compound, symmetry, functional, result
AuRhTi2, "P4/mmm, no. 123", r2SCAN, cell volume per atom 15.8 Å3/atom
CoF6Pd, "R-3, no. 148", r2SCAN+U, conduction-band density-of-states effective mass 8.9 m0; effective density of states in the conduction band at room temperature 6.7e+20 cm^-3; separation between the lowest conduction band and the next one of the same spin 0.17 eV; exchange splitting between the conduction band minima of the two spin channels 0.03 eV; hole effective mass m_p* 6.3 m0; density of states effective mass of holes 16 m0
Co3Rh2, "Immm, no. 71", r2SCAN, bare intraband plasma frequency ħω_p 6.15 eV; lowest unscreened intraband plasma energy over electric-field directions 5.37 eV; −ε_1/ε_2 at 633 nm 0.34; solar absorptance at zero transmittance 30 %; luminous transmittance of a 10 nm thick film 15 %; bandwidth of hyperbolic dispersion 0.00 eV
FeMo3Nb6, "P21/m, no. 11", r2SCAN, formation enthalpy -0.04 eV/atom